Calculated properties

Task: estimate the VASP (PBEsol with hybrid band edges) result for ZnTe grown in a hydrogen ambient (10^0 bar, 1000 °C, anion share 0.5) with P at a doping level of 10^17.4 cm⁻³ and given a post-growth anneal at 400 °C.
Answer: log₁₀ of the valence-band hole concentration in cm⁻³ 17.55, log10 of the compensating charge concentration in cm⁻³ 14.45 and μ − μ_sat -0.805 eV

Task: estimate the r²SCAN+rVV10 result for Cu1 K2 Nb1 Se4 in Fddd, No. 70.
Answer: magnetic moment per atom 0.00 μ_B/atom